Computed values

DFT (r2SCAN) run on rock salt strontium sulphide (#225) finished: electronic permittivity by r2SCAN = 4.28; vs lab value: electronic permittivity = 4.36 (rock-salt)
DFT (r2SCAN) run on Al3SbSe4 (C2/m) finished: electronic permittivity by r2SCAN = 5.61
DFT (r2SCAN) run on Cs2KYBr6 (Fm-3m) finished: electronic permittivity by r2SCAN = 2.71
DFT (r2SCAN) run on MgZrF6 (P42/m) finished: electronic permittivity by r2SCAN = 2.45
DFT (r2SCAN) run on colquiriite lithium calcium hexafluoroaluminate finished: electronic permittivity by r2SCAN = 1.98
DFT (r2SCAN) run on Ba(PF6)2 (P-3m1) finished: electronic permittivity by r2SCAN = 1.95
DFT (r2SCAN) run on Rb3ZnP2H (Cm) finished: electronic permittivity by r2SCAN = 4.04
DFT (r2SCAN) run on KTlF4 (#13) finished: electronic permittivity by r2SCAN = 2.56